DFT results

Task: estimate the r2SCAN+rVV10 result for HCl-dosed SiO₂ (101) surface (α-cristobalite, initially 4.9 ≡Si-OH per nm², all single silanols) after adsorption of 4.9 HCl per nm² (cell area 1.63 nm²) (remark: from a provisional projection).
Answer: mean H-Cl ICOHP (added H bonded to 1 Cl) -6.91 eV and mean H-Cl bond order ICOBI (added H bonded to 1 Cl) 0.76